Calculated properties

crystal; case; method; result
aqueous [FeF4]²⁻; distorted tetrahedral, quintet; B3LYP-D4/C-PCM with no outer waters; "zero-point vibrational energy 13.6 kJ mol⁻¹; harmonic frequency of the symmetric iron–ligand stretching mode 420 cm^-1; number of atoms directly bonded to the iron atom 4"
aqueous [RuF6]²⁻; octahedral, triplet; B3LYP-D4/C-PCM with no outer waters; "zero-point vibrational energy 30.2 kJ mol⁻¹; harmonic frequency of the symmetric ruthenium–ligand stretching mode 571 cm^-1; number of atoms directly bonded to the ruthenium atom 6"